Calculated properties

[r²SCAN] an O vacancy with added H near the interface of amorphous Al2O3 on amorphous InGaZnO4, 0.4 Å into the amorphous Al2O3 from interface 2 (remark: one site in one model; includes a wider rearrangement of the stack; an unsure charge correction; a lower structure may be missing; the passivant doesn't stay bonded at the defect; binding against interstitial H probably comes from the glass's unlike sites, not an attraction; not checked against measurements): binding energy (positive if bound) relative to interstitial H 5.2 Å into the amorphous Al2O3 (Fermi level at mid-gap of amorphous InGaZnO4) = 0.66 eV